First-principles data

## ordered Mg1.5Hg0.5PbS3 (P3m1), cell parameters taken from Mg3Cd2HgS6
r2SCAN+rVV10 results
computed smallest valence-to-conduction band gap at the same k-point: 1.519 eV